Q: What does PBEsol on r²SCAN+rVV10 geometries give for a shorted FeCAP made of (001)-oriented Pca21 Hf0.5Zr0.5O2 and W(110) electrodes (8 cation planes thick, ordered alloy, bcc W strained to fit the film, abrupt single-domain model, polarization counted from cubic fluorite, with V in place of all the outermost cations and 1/2 O added for each outermost cation at its top interface, polarized toward the top interface) (remark: the same calculation in HSE06 missed its lab check; sensitive to spin)?
A: The conduction-band offset from the electrode Fermi level (P away from the interface) is 1.34 eV, the Φn (P pointing toward the interface) is 2.19 eV, the hole barrier height for polarization directed away from the interface is 2.72 eV and the φBp at the interface where P points from the film into the electrode is 1.88 eV.

Task: estimate the LDA on r²SCAN+rVV10 geometries result for a shorted FeCAP made of (001)-oriented Pca21 ZrO2 and Ta(110) electrodes (8 cation planes thick, bcc Ta strained to fit the film, abrupt single-domain model, polarization counted from cubic fluorite) (remark: the same calculation in HSE06 missed its lab check).
Answer: conduction-band offset from the electrode Fermi level (P away from the interface) 0.75 eV and Φn (P pointing toward the interface) 1.16 eV

Q: What does r²SCAN+rVV10 give for a shorted capacitor of polar (Pca21) Hf0.5Zr0.5O2 (111) between Rh(111) electrodes (6 cation planes thick, ordered alloy, fcc Rh strained to fit the film, abrupt single-domain model, polarization counted from cubic fluorite, with 1 O removed for each outermost cation at its top interface, polarized away from the top interface) (remark: the same calculation in HSE06 missed its lab check)?
A: The conduction-band offset from the electrode Fermi level (P away from the interface) is 1.65 eV, the Φn (P pointing toward the interface) is 2.10 eV, the hole barrier height for polarization directed away from the interface is 2.94 eV and the φBp at the interface where P points from the film into the electrode is 2.48 eV.

Task: estimate the PBEsol with a finer k-mesh on r²SCAN+rVV10 geometries result for a shorted metal/Al0.67Sc0.33N/metal structure ((0001)-oriented wurtzite film, Ru(0001) electrodes) (8 cation planes thick, ordered alloy with zigzag chains of the rarer cation, hcp Ru strained to fit the film, abrupt single-domain model, with 1 N added for each outermost cation at its top interface, polarized toward the top interface) (remark: the same calculation in HSE06 missed its lab check).
Answer: conduction-band offset from the electrode Fermi level (P away from the interface) 1.25 eV, Φn (P pointing toward the interface) 1.65 eV, hole barrier height for polarization directed away from the interface 1.64 eV and φBp at the interface where P points from the film into the electrode 1.24 eV

Task: estimate the r²SCAN+rVV10 result for a shorted FeCAP made of (001)-oriented Pca21 HfO2 and W(110) electrodes (10 cation planes thick, bcc W strained to fit the film, abrupt single-domain model, polarization counted from cubic fluorite) (remark: the same calculation in HSE06 missed its lab check).
Answer: conduction-band offset from the electrode Fermi level (P away from the interface) 1.87 eV, Φn (P pointing toward the interface) 2.36 eV, hole barrier height for polarization directed away from the interface 3.10 eV and φBp at the interface where P points from the film into the electrode 2.62 eV

Q: What does LDA on r²SCAN+rVV10 geometries give for a shorted capacitor of polar (Pca21) Hf0.5Zr0.5O2 (001) between O-ended RuO2(100) electrodes (8 cation planes thick, ordered alloy, rutile RuO2 strained to fit the film, abrupt single-domain model, polarization counted from cubic fluorite, with 1/2 O added for each outermost cation at its top interface, polarized away from the top interface) (remark: the same calculation in HSE06 missed its lab check; sensitive to spin; the film became distorted at an interface)?
A: The conduction-band offset from the electrode Fermi level (P away from the interface) is 3.55 eV, the Φn (P pointing toward the interface) is 1.82 eV, the hole barrier height for polarization directed away from the interface is 0.46 eV and the φBp at the interface where P points from the film into the electrode is 2.18 eV.

Task: estimate the r²SCAN+rVV10 result for a shorted capacitor of polar (Pca21) ZrO2 (111) between Ru(0001) electrodes (6 cation planes thick, hcp Ru strained to fit the film, abrupt single-domain model, polarization counted from cubic fluorite, with 1/2 O added and 1/2 H added for each outermost cation at its top interface, polarized toward the top interface) (remark: the same calculation in HSE06 missed its lab check).
Answer: conduction-band offset from the electrode Fermi level (P away from the interface) 1.70 eV, Φn (P pointing toward the interface) 2.31 eV, hole barrier height for polarization directed away from the interface 2.70 eV and φBp at the interface where P points from the film into the electrode 2.09 eV

Task: estimate the RPBE on r²SCAN+rVV10 geometries result for a shorted FeCAP made of (001)-oriented Pca21 ZrO2 and W(110) electrodes (8 cation planes thick, bcc W strained to fit the film, abrupt single-domain model, polarization counted from cubic fluorite, with 1/2 O added and 1/2 H added for each outermost cation at its top interface, polarized toward the top interface) (remark: the same calculation in HSE06 missed its lab check).
Answer: conduction-band offset from the electrode Fermi level (P away from the interface) 1.35 eV, Φn (P pointing toward the interface) 1.16 eV, hole barrier height for polarization directed away from the interface 2.61 eV and φBp at the interface where P points from the film into the electrode 2.80 eV